Simulation summary

1. NH3 adsorbed on Mo(110) precovered with 6.2 Br per nm², 1.12 nm² cell: optB88-vdW//rev-vdW-DF2 (remark: the same calculation in rev-vdW-DF2 missed its lab check on clean surfaces) E_ads (negative if bound) -1.16 eV, adsorption energy difference from the bare surface (positive if weaker) -0.04 eV
2. N2O on a-Al2O3 with 7.2 F per nm², 0.90 intact molecules per nm²: ωB97M-V//r2SCAN+rVV10 (remark: not checked against measurements; one small patch, and a learned potential made the glass; the surface is metastable, as it has a lower form) adsorption energy E_ads (negative = exothermic) -0.68 eV
3. BBB adsorbed on Si-terminated C54-TiSi2(111): rev-vdW-DF2 (remark: the surface itself rearranges) d(B_ads–Si_surf), shortest 1.97 Å, d(B_ads–Ti_surf), shortest 2.25 Å, longest B-B bond length in the adsorbate 1.66 Å
4. amorphous InGaZnO4 of low density (5.24 g/cm³), In atom (neighbours O at 2.10, 2.12, 2.14, 2.20 and 2.23 Å; nearest metal Zn at 3.01 Å; 3.61 Å from the defect) at an O vacancy holding one H (charge 0; as H on metal; the missing O was bonded to 1 In, 1 Ga and 1 Zn; nearest metals Ga at 1.7 Å, Zn at 1.9 Å, Zn at 2.9 Å, In at 3.1 Å and In at 3.6 Å): LAK on r2SCAN geometries (remark: a learned potential made the glass; it may ionize in a larger cell) l = 0 component of the spin population in the atom's PAW augmentation sphere 0.007 electrons, p contribution to the atom's net spin in its projector augmented-wave (PAW) sphere 0.001 electrons, d contribution to the atomic spin moment inside the PAW sphere 0.000 electrons